According to DFT (r2SCAN), HfTa3Si2 (hafnium tantalum silicide) [Fmm2] has a density of states within about 0.2 eV of the Fermi level of 0.533 states/eV per atom, a Drude plasma energy (mean over directions) of 3.878 eV and a resistivity times mean free path, ρλ (mean over directions) of 14.76 10⁻¹⁶ Ω m².
According to HSE12s, SrInN [P4/nmm] has a computed band gap of 0.0 eV.
According to DFT-PBEsol, Sc2ZrTiCu8 intermetallic [I4/mmm] (on the lattice of Sc2ZrTiAg8) has a density of states within about 0.4 eV of the Fermi level of 0.534 states/eV per atom, a spin polarisation near the Fermi level of 9.68 % and a largest spin moment on one atom of 0.541 μB.
At the EAM (force field) level, Ti2Mo intermetallic [C2/m] (remark: doubtful) shows a volume of 17 Å³/atom.
At the PET-OMat-S (machine-learned potential) level, Sc3Ga intermetallic [I4/mmm] shows a lowest optical phonon at the zone centre (negative if imaginary) of 58.82 cm⁻¹.
According to DFT (r2SCAN), RuGe2 (ruthenium germanide) [Pnnm] (on the lattice of PtGe2) (remark: without LO-TO splitting) has a top optical phonon of 346 cm-1.
At the PET-MAD-S 1.6 (machine-learned potential) level, NbTiC (niobium titanium carbide) [Pmmn] shows a lowest optical phonon at the zone centre (negative if imaginary) of 125.5 cm⁻¹.
At the DFT-PBEsol level, ε-tantalum nitride [P-62m] shows a resistivity from phonons at 300 K (in the basal plane) of 10.88 μΩ cm, a resistivity from phonons at 300 K (along c) of 11.03 μΩ cm, an electron-phonon coupling constant λ of 0.114 and an electrons' mean free path at 300 K of 33.44 nm. When it is measured, the resistivity is 128 μΩ cm (ε).